{"compound": "monoclinic CuMgGe2O4", "space_group": "Pm", "method": "DFT (PBE)", "mean bond length between the Cu site and its 4 nearest neighbours [Å]": 2.040}
{"compound": "CuCd3Zn4O8", "space_group": "Cm", "method": "DFT (PBEsol)", "mean bond length between the Cu site and its 4 nearest neighbours [Å]": 1.981}
{"compound": "monoclinic Zn2CuO3", "space_group": "C2", "method": "DFT (PBEsol)", "mean bond length between the Cu site and its 4 nearest neighbours [Å]": 1.959}
{"compound": "monoclinic Cu3Cd3S5Se", "space_group": "Cm", "method": "DFT (PBEsol)", "mean bond length between the Cu site and its 4 nearest neighbours [Å]": 2.301}
{"compound": "monoclinic Cu2BaAs2", "space_group": "C2/m", "method": "DFT (PBE)", "mean bond length between the Cu site and its 4 nearest neighbours [Å]": 2.500}
{"compound": "monoclinic Cu4HgS3Se2", "space_group": "Cm", "method": "DFT (PBEsol)", "mean bond length between the Cu site and its 4 nearest neighbours [Å]": 2.275}
{"compound": "monoclinic Zn4CdCuO6", "space_group": "Cm", "method": "DFT (PBE)", "mean bond length between the Cu site and its 4 nearest neighbours [Å]": 1.992}